Calculated properties

Calculations on a nearest-neighbor Pt_Si–As_Si pair in c-elemental silicon (-1 charge state, spin-1, near-C_3v symmetry) with r2SCAN on HSE06 geometries (remark: the ground state is unsure; sensitive to the k-mesh) yield a total spin population on the As atoms of 0.02 electrons, a total spin population on the Pt atoms of 0.43 electrons and a total spin population on the Si atoms of 1.55 electrons.

Calculations on SiH3N(C(CH3)(NCH3))(CH3) adsorbed on Ni/Si-terminated NiSi(010) (axes b < a < c) with detailed balance with unit sticking on rev-vdW-DF2 (remark: this method missed its lab check on binding energies) yield a log10 of the rate constant for desorption in s⁻¹ at 200 °C of -1.5, a log10 of the rate constant for desorption in s⁻¹ at 300 °C of 2.3 and a log10 of the rate constant for desorption in s⁻¹ at 400 °C of 5.0.

Calculations on N2O adsorbed on hydroxylated monoclinic ZrO2(-111), with 4.5 bridging OH per nm² (coverage 0.75 per nm², intact) with rev-vdW-DF2//r2SCAN+rVV10 (remark: not checked against measurements) yield an adsorption energy (negative if bound) of -0.36 eV.

With rev-vdW-DF2, we obtain for the step from cyclo[CCCH2CH2CCCH2CH]* and O* (initial state) to cyclo[CCCH2CHCCCHCH2]* and OH* (final state) on the Ir(211) facet (remark: this method missed its lab check) an activation barrier from reactants adsorbed at infinite separation of 1.67 eV.